With r2SCAN+U, we obtain for triclinic MoTl3NF5 (P1) a formation energy of -1.85 eV/atom.
With r2SCAN, we obtain for triclinic SmHfZr4GeNbO16 (P1) a formation energy of -3.40 eV/atom.
With r2SCAN+rVV10, we obtain for monoclinic CrSiS3 (C2/m) a formation energy of -0.85 eV/atom.
With r2SCAN, we obtain for tetragonal TaSr2O4 (I4/mmm) a formation energy of -3.07 eV/atom.
When SnS2 (P-3m1) is measured, the formation enthalpy is -153.6 kJ/mol, or -0.5307 eV/atom (hexagonal, 298.15 K). With r2SCAN, we obtain for 2H-SnS2 (P-3m1) a formation energy of -0.49 eV/atom.
With r2SCAN+rVV10, we obtain for NaAc3GeTe3 (Pm-3m) a formation energy of -1.54 eV/atom.
Calculations on monoclinic Pr2K4Se2S5 (P2) with r2SCAN yield a formation energy of -1.64 eV/atom.
Calculations on tetragonal ZnNb2Zr2 (I4/mmm) with r2SCAN yield a formation energy of -0.12 eV/atom.
With PBEsol, we obtain for hexagonal Ga3Mg6Li (P6_3mc) a formation energy of -0.12 eV/atom.
With r2SCAN+rVV10, we obtain for monoclinic TlCs2As3P4 (Cc) a formation energy of -0.35 eV/atom.
Calculations on hexagonal ReTiC2 (P6_3/mmc) with r2SCAN yield a formation energy of -0.32 eV/atom.
Calculations on CaPdO2 (P4/mmm) with r2SCAN+rVV10 yield a formation energy of -1.85 eV/atom.